DFT results

Calculations on Bi2TiO5 (bismuth titanium oxide) (Cmcm) with DFT (r2SCAN) yield a mean atoms-in-molecules (AIM) basin volume for Bi of 21.0 Å^3, a mean atoms-in-molecules (AIM) basin volume for Ti of 7.5 Å^3 and a mean atoms-in-molecules (AIM) basin volume for O of 15.2 Å^3.

With r2SCAN+U+rVV10, we obtain for NiCo5O12 (nickel cobalt oxide) (P-1) a mean atoms-in-molecules (AIM) basin volume for Ni of 6.7 Å^3, a mean atoms-in-molecules (AIM) basin volume for Co of 6.7 Å^3 and a mean atoms-in-molecules (AIM) basin volume for O of 11.4 Å^3.

With DFT (r2SCAN), we obtain for Fr2NbOF5 (I4mm) a mean atoms-in-molecules (AIM) basin volume for Fr of 40.8 Å^3, a mean atoms-in-molecules (AIM) basin volume for Nb of 8.8 Å^3, a mean atoms-in-molecules (AIM) basin volume for O of 18.4 Å^3 and a mean atoms-in-molecules (AIM) basin volume for F of 17.0 Å^3.

Calculations on intermetallic Y4PtGa3 (Pmm2) with DFT (r2SCAN) yield a mean atoms-in-molecules (AIM) basin volume for Y of 17.2 Å^3, a mean atoms-in-molecules (AIM) basin volume for Pt of 33.0 Å^3 and a mean atoms-in-molecules (AIM) basin volume for Ga of 28.5 Å^3.

With DFT (r2SCAN), we obtain for Au2InTe (gold indium telluride) (P4/mmm) a mean atoms-in-molecules (AIM) basin volume for Au of 24.8 Å^3, a mean atoms-in-molecules (AIM) basin volume for In of 19.8 Å^3 and a mean atoms-in-molecules (AIM) basin volume for Te of 24.8 Å^3.

Calculations on C8H9NO5S (P-1) with r2SCAN+rVV10 yield a mean atoms-in-molecules (AIM) basin volume for C of 8.4 Å^3, a mean atoms-in-molecules (AIM) basin volume for H of 3.9 Å^3, a mean atoms-in-molecules (AIM) basin volume for O of 16.9 Å^3, a mean atoms-in-molecules (AIM) basin volume for N of 13.7 Å^3 and a mean atoms-in-molecules (AIM) basin volume for S of 23.2 Å^3.

Calculations on intermetallic RhPdAuBi (F-43m) with DFT (r2SCAN) yield a mean atoms-in-molecules (AIM) basin volume for Rh of 16.8 Å^3, a mean atoms-in-molecules (AIM) basin volume for Pd of 16.3 Å^3, a mean atoms-in-molecules (AIM) basin volume for Au of 18.8 Å^3 and a mean atoms-in-molecules (AIM) basin volume for Bi of 19.0 Å^3.

Calculations on intermetallic Sc4Zn2Al5 (P2/m) with DFT (r2SCAN) yield a mean atoms-in-molecules (AIM) basin volume for Sc of 12.2 Å^3, a mean atoms-in-molecules (AIM) basin volume for Zn of 21.4 Å^3 and a mean atoms-in-molecules (AIM) basin volume for Al of 22.2 Å^3.

Calculations on ZnAl2B28 (zinc aluminum boride) (P1) with DFT (r2SCAN) yield a mean atoms-in-molecules (AIM) basin volume for Zn of 11.2 Å^3, a mean atoms-in-molecules (AIM) basin volume for Al of 4.1 Å^3 and a mean atoms-in-molecules (AIM) basin volume for B of 8.0 Å^3.

Calculations on intermetallic La2Mg3Pd2Al (Cm) with DFT (r2SCAN) yield a mean atoms-in-molecules (AIM) basin volume for La of 25.8 Å^3, a mean atoms-in-molecules (AIM) basin volume for Mg of 11.5 Å^3, a mean atoms-in-molecules (AIM) basin volume for Pd of 37.7 Å^3 and a mean atoms-in-molecules (AIM) basin volume for Al of 22.0 Å^3.

With DFT (r2SCAN), we obtain for intermetallic Mg8PdAu2 (Immm) a mean atoms-in-molecules (AIM) basin volume for Mg of 7.4 Å^3, a mean atoms-in-molecules (AIM) basin volume for Pd of 52.0 Å^3 and a mean atoms-in-molecules (AIM) basin volume for Au of 49.2 Å^3.

With r2SCAN+U, we obtain for Li2TiV3O8 (lithium titanium vanadium oxide) (R-3m) a mean atoms-in-molecules (AIM) basin volume for Li of 3.1 Å^3, a mean atoms-in-molecules (AIM) basin volume for Ti of 6.8 Å^3, a mean atoms-in-molecules (AIM) basin volume for V of 7.4 Å^3 and a mean atoms-in-molecules (AIM) basin volume for O of 13.5 Å^3.